First-principles data

rev-vdW-DF2 predicts that atomic I adsorbed on Si-terminated C54-TiSi2(111) precovered with 10.3 Cl per nm² (1.36 nm² cell) (remark: the surface itself rearranges; the layer rearranges into a higher form than its reference, and a lower one may exist; an adsorbed state may be short-lived; the layer has a lower arrangement that the search missed; may include a further rebuilding of the surface) has a shortest I–Si bond length between adsorbate and surface of 2.50 Å.